Calculated properties

According to Meep, on r²SCAN+rVV10 with the gap of HSE06, SbOCl [R3̄, rhombohedral] has a 193 nm extinction ratio as a wire-grid polarizer of 38.3 dB and a transmission of the wire grid at 193 nm of 27 %. At the Meep, on r²SCAN with the gap of HSE06 level, the sodium molybdenum oxide Na₂Mo₂O₇ [Cmce, orthorhombic] shows a 193 nm extinction ratio as a wire-grid polarizer of 34.3 dB and a transmission of the wire grid at 193 nm of 26 %.